Simulation summary

Compound  Space group  Case  Theory  Remark  Result
(001)-oriented La3Ni3Ge2 surface  Cmcm, orthorhombic  7.9 Å film  optB88-vdW  -  density of states within about 0.2 eV of the Fermi energy 0.963 states/eV per atom
AuGeTe4  -  slab model of the (100) surface, about 10 Å thick (on the ordered crystal's own axes), with Se for the outermost Te  DFT-LDA  doubtful  density of states within about 0.2 eV of the Fermi energy 0.450 states/eV per atom
(100)-oriented Ni2InSn2 surface  Pmmn, orthorhombic  8.8 Å film  TM  -  density of states within about 0.2 eV of the Fermi energy 0.460 states/eV per atom
(100)-oriented Ru5Ir4 surface  I4/mmm, tetragonal  4.0 Å film  GGA-PBEsol  -  density of states within about 0.2 eV of the Fermi energy 1.165 states/eV per atom
MoPt2  Immm, orthorhombic  -  vdW-DF3-opt1  -  density of states within about 0.2 eV of the Fermi energy 0.632 states/eV per atom; average band velocity magnitude at E_F 5.192 10⁵ m/s
(100)-oriented Pd2Te2SeS surface  P2_1, monoclinic  18.3 Å film  BEEF-vdW  -  density of states within about 0.2 eV of the Fermi energy 0.335 states/eV per atom
NbCr2Se6  C2/m, monoclinic  nanosheet, 1 layer  r2SCAN+rVV10  -  density of states within about 0.2 eV of the Fermi energy 0.348 states/eV per atom; degree of spin polarisation around E_F 54.09 %; maximum atom-resolved spin moment 2.837 Bohr magnetons
Y6C2NTe3  -  slab model of the (010) surface, about 11 Å thick ({11-20} on the underlying hexagonal axes)  GGA-PBEsol  -  density of states within about 0.2 eV of the Fermi energy 0.380 states/eV per atom
SrAu5Zn  -  slab model of the (100) surface, about 11 Å thick, with Pd for the outermost Au  GGA-PBEsol  doubtful  density of states within about 0.2 eV of the Fermi energy 0.382 states/eV per atom
CaYRhGa  Amm2  (010) surface, 8.1 Å film  BEEF-vdW  -  density of states within about 0.2 eV of the Fermi energy 0.631 states/eV per atom
(110)-oriented RhCoZnSn surface  F-43m, cubic  6.4 Å film  GGA-PBEsol  -  density of states within about 0.2 eV of the Fermi energy 0.724 states/eV per atom; maximum atom-resolved spin moment 0.815 Bohr magnetons
CaPt3Si  I4mm  (100) surface, 8.0 Å film  GGA-PBEsol  doubtful  density of states within about 0.2 eV of the Fermi energy 0.374 states/eV per atom
Bi2AsTe  R-3m  (10-10) surface, 5.2 Å film  DFT-LDA  doubtful  density of states within about 0.2 eV of the Fermi energy 0.291 states/eV per atom
Zr5Cu2Al  I4/mmm  (100) surface, 8.6 Å film  GGA-PBEsol  -  density of states within about 0.2 eV of the Fermi energy 1.151 states/eV per atom
(001)-oriented BaIr2 surface  P4_332, cubic  8.4 Å film  r²SCAN  -  density of states within about 0.2 eV of the Fermi energy 0.643 states/eV per atom
(110)-oriented CoPt4 surface  I4/m, tetragonal  12.9 Å film  GGA-PBEsol  -  density of states within about 0.2 eV of the Fermi energy 1.513 states/eV per atom; degree of spin polarisation around E_F -21.71 %; maximum atom-resolved spin moment 2.012 Bohr magnetons
FeCo3Pd2  P3m1  (11-20) surface, 3.9 Å film  DFT-LDA  -  density of states within about 0.2 eV of the Fermi energy 1.307 states/eV per atom; maximum atom-resolved spin moment 3.059 Bohr magnetons
(010)-oriented HfPtSi surface  P2_1/m, monoclinic  5.8 Å film  rev-vdW-DF2  -  density of states within about 0.2 eV of the Fermi energy 0.572 states/eV per atom
Zr2PS2  R-3m  -  DFT-LDA  -  density of states within about 0.2 eV of the Fermi energy 0.405 states/eV per atom; Hill-averaged shear modulus G_H 34.57 GPa; aggregate Young's modulus Y (VRH) 86.77 GPa; single-crystal elastic constant C11 168.2 GPa; single-crystal elastic constant C12 48.34 GPa; single-crystal elastic constant C13 21.31 GPa
LaNi3Zn2  Cmcm  (110) surface, 18.4 Å film  GGA-PBEsol  -  density of states within about 0.2 eV of the Fermi energy 0.659 states/eV per atom
(10-10)-oriented BaLaTe2 surface  R-3m, rhombohedral  5.4 Å film  HSE  -  density of states within about 0.2 eV of the Fermi energy 0.578 states/eV per atom
RhCu5  -  slab model of the (010) surface, about 7 Å thick, with Pt for the outermost Cu  GGA-PBEsol  -  density of states within about 0.2 eV of the Fermi energy 1.076 states/eV per atom
Au2Cu3Al2  -  (001) film, about 13 Å thick (on the ordered crystal's own axes), with In for the outermost Al  r²SCAN  -  density of states within about 0.2 eV of the Fermi energy 0.301 states/eV per atom
(100)-oriented BaCaPt surface  P4/nmm, tetragonal  4.7 Å film  GGA-PBEsol  doubtful  density of states within about 0.2 eV of the Fermi energy 0.651 states/eV per atom
TiSe  P-6m2, hexagonal  -  HISS  -  density of states within about 0.2 eV of the Fermi energy 0.114 states/eV per atom
(010)-oriented Sr2HfBiO6 surface  P2_1/c, monoclinic  8.9 Å film  WC  doubtful: a missing or small moment may come from starting with too little spin, or none  density of states within about 0.2 eV of the Fermi energy 0.217 states/eV per atom
Ta2Al  I4/mcm, tetragonal  -  r²SCAN  -  density of states within about 0.2 eV of the Fermi energy 0.540 states/eV per atom
Ni3Si  I4/mmm, tetragonal  -  r²SCAN  -  density of states within about 0.2 eV of the Fermi energy 1.018 states/eV per atom
(100)-oriented Rh3In surface  Pmmn, orthorhombic  6.8 Å film  GGA-PBEsol  -  density of states within about 0.2 eV of the Fermi energy 1.332 states/eV per atom
Ca2Pt2Cd  -  slab model of the (010) surface, about 9 Å thick  BLYP  -  density of states within about 0.2 eV of the Fermi energy 0.373 states/eV per atom
(100)-oriented ZrPt7Si2 surface  I4/mmm, tetragonal  7.9 Å film  optPBE-vdW  -  density of states within about 0.2 eV of the Fermi energy 0.455 states/eV per atom
(100)-oriented Au2Ag surface  Cmcm, orthorhombic  10.2 Å film  HSE  -  density of states within about 0.2 eV of the Fermi energy 0.237 states/eV per atom